With r2SCAN+rVV10//rev-vdW-DF2, we obtain for the reaction AlH3(N(CH3)3)* → AlH3* + N(CH3)3* on Al/Co-terminated CoAl(110) precovered with 6.6 Cl per nm² (0.91 nm² cell) (remark: the same calculation in rev-vdW-DF2 missed its lab check on clean surfaces' barriers; the clean surface was searched harder than the layer; no saddle was found on the path; the slab's lower magnetic state isn't used) a shift in the gas-referenced energy maximum of the proposed path relative to the clean surface of 1.06 eV.